First-principles data

ZrSnO4 in P2/c (temperature: 300) was studied in DFT-r2SCAN, where its κ_ph ∥ c (300 K, BTE, r2SCAN) equals 13.38 W m⁻¹ K⁻¹. Within DFT-r2SCAN, Ca2TiSnO6 in P21/c (temperature: 300) is found to have a κ_ph ∥ c (300 K, BTE, r2SCAN) of 6.06 W m⁻¹ K⁻¹. Within DFT-r2SCAN, MgHgTe2 in I-42d (temperature: 300) is found to have a κ_ph ∥ c (300 K, BTE, r2SCAN) of 0.80 W m⁻¹ K⁻¹. Within r²SCAN+rVV10, Cu4TiTe4 in P-43m (temperature: 300) is found to have a κ_ph ∥ c (300 K, BTE, r2SCAN) of 5.24 W m⁻¹ K⁻¹. Cu2CdSiSe4 in I-42m (temperature: 300) was studied in r²SCAN+rVV10, where its κ_ph ∥ c (300 K, BTE, r2SCAN) equals 2.92 W m⁻¹ K⁻¹. Within DFT-r2SCAN, Ag2MgSiSe4 in I-42m is found to have a κ_ph ∥ c (300 K, BTE, r2SCAN) of 0.62 W m⁻¹ K⁻¹. In the lab, Mg2SiO4 (forsterite, Pnma) shows a thermal conductivity of 5.06 W/(m K). Mg2SiO4 in Fd-3m (temperature: 300, grain: 50) was studied in DFT-r2SCAN, where its κ_ph ∥ c (300 K, BTE, r2SCAN) equals 33.36 W m⁻¹ K⁻¹ and its r2SCAN lattice thermal conductivity for 50 nm grains normalized to the bulk value at room temperature equals 45 %. Within DFT-r2SCAN, ZnBe3Te4 in I-42m (temperature: 300) is found to have a κ_ph ∥ c (300 K, BTE, r2SCAN) of 20.23 W m⁻¹ K⁻¹. Zn2SiS4 in I-4 (temperature: 300) was studied in DFT-r2SCAN, where its κ_ph ∥ c (300 K, BTE, r2SCAN) equals 10.59 W m⁻¹ K⁻¹. ZnBeGe2N4 in Pc (temperature: 300) was studied in DFT-r2SCAN, where its κ_ph ∥ c (300 K, BTE, r2SCAN) equals 46.08 W m⁻¹ K⁻¹. Within DFT-r2SCAN, Mg2CdO3 in Cmc21 (temperature: 300) is found to have a κ_ph ∥ c (300 K, BTE, r2SCAN) of 20.04 W m⁻¹ K⁻¹. Within DFT-r2SCAN, chalcopyrite CuAlSe2 in I-42d (temperature: 300) is found to have a κ_ph ∥ c (300 K, BTE, r2SCAN) of 6.13 W m⁻¹ K⁻¹. Within DFT-r2SCAN, La2N2S in C2/m (temperature: 300) is found to have a κ_ph ∥ c (300 K, BTE, r2SCAN) of 5.72 W m⁻¹ K⁻¹. Within DFT-r2SCAN, Zn2TeS in I-42d (temperature: 300) is found to have a κ_ph ∥ c (300 K, BTE, r2SCAN) of 14.60 W m⁻¹ K⁻¹. Within DFT-r2SCAN, MgTeO4 in P21/c (temperature: 300) is found to have a κ_ph ∥ c (300 K, BTE, r2SCAN) of 24.61 W m⁻¹ K⁻¹ and a r2SCAN isotope effect P = (κ_pure − κ_nat)/κ_nat on the lattice thermal conductivity at room temperature of 2.82 %. CuAl2AsSe2 in I-4m2 (temperature: 300, grain: 1) was studied in DFT-r2SCAN, where its κ_ph ∥ c (300 K, BTE, r2SCAN) equals 4.58 W m⁻¹ K⁻¹.